First-principles data

According to r2SCAN with HSE06's shift, amorphous Hf0.82La0.18O1.91 (remark: a learned potential made the glass) has a computed Tauc gap of 5.40 eV and a refractive index at 633 nm of 2.091.

According to r2SCAN with HSE06's shift, amorphous Ge0.47Sb0.19Se0.34 (remark: a learned potential made the glass) has a refractive index at 1550 nm of 4.130.